Ni13FeO14 (space group C2/m) by r2SCAN+U => largest atomic moment 3.41 μB, lead of parallel spins over the best other order -104 meV per magnetic atom